Within r2SCAN meta-GGA, N bound to the Si vacancy in Pd₂Si (dipalladium silicide) (P6̄2m) (the lowest of the inequivalent Si sites, N next to 1 Si and 3 Pd, host Si displaced off the lattice sites, including the vacancy's formation, N taken from NH3 with release of H2, removed Si referred to the pure element) (remark: not checked against measurements; the whole cell distorts, so it may depend much on the cell's size) is found to have a solution energy without ZPE correction of 4.64 eV and a ZPE-corrected solution energy of 4.20 eV.

The point defect Ag_Si in NiSi (nickel monosilicide) (Pnma) was studied in r2SCAN meta-GGA (remark: not checked against measurements), where its solution energy of Ag relative to bulk Ag and bulk Si equals 1.82 eV.

Within r2SCAN meta-GGA, the point defect Oᵢ in Pd (palladium) (Fm3̄m) (most stable site, O next to 4 Pd, O taken from O2 gas) (remark: this method missed its lab check on heats of solution; run without spin, though r2SCAN would give the crystal moments) is found to have a solution energy without ZPE correction of 0.53 eV and a ZPE-corrected solution energy of 0.57 eV.

Within rev-vdW-DF2 on r2SCAN+rVV10 geometries, one triplet O2 molecule in amorphous hydrogenated silicon carbide (a-SiC:H) containing 42 at.% hydrogen (Si₄₀C₄₄H₆₀ model) (at one cell's lowest site, centred 2.24 Å from the nearest atom of the undisturbed glass, closest contact O to H 2.42 Å) (remark: not checked against measurements; the glass is a bond-switching model; the search can miss sites where the gas takes an electron or reacts) is found to have an energy of solution from the gas phase (negative if energetically favourable) of -0.08 eV.

an interstitial Na atom in hydrogenated amorphous carbon (a-C:H) containing 36 at.% H (charge 0, mean over cells' lowest sites) was studied in r2SCAN+rVV10 on r2SCAN geometries (remark: not checked against measurements; the glass is a bond-switching model; charge or spin leaves the guest in some cells), where its solution energy relative to bulk Na equals 0.31 eV and its solution energy relative to a free sodium atom equals -0.83 eV.

Within HSE06 on r2SCAN geometries, Co interstitial in a-HfSiO₄ (charge +3, Fermi level at mid-gap, mean over cells' lowest sites) (remark: not checked against measurements; a learned potential made the glass) is found to have a solution energy relative to a free cobalt atom of -1.32 eV.

Ga interstitial in a-SiO₂ (charge +1, Fermi level at mid-gap, mean over cells' lowest sites) was studied in r2SCAN meta-GGA (remark: not checked against measurements; a learned potential made the glass), where its solution energy relative to bulk Ga equals 1.03 eV and its solution energy relative to a free gallium atom equals -1.81 eV.

The point defect Na_Al in TiAl₃ (titanium trialuminide) (I4/mmm) (the lowest of the inequivalent sites, rich limits set by the pure elements or spontaneous vacancies, ignoring other compounds) was studied in optB86b-vdW on r2SCAN geometries (remark: not checked against measurements), where its E_sol(Na), Ti-rich, μ_Na = E_bulk(Na) equals 1.96 eV and its E_sol(Na), Al-rich, μ_Na = E_bulk(Na) equals 2.50 eV.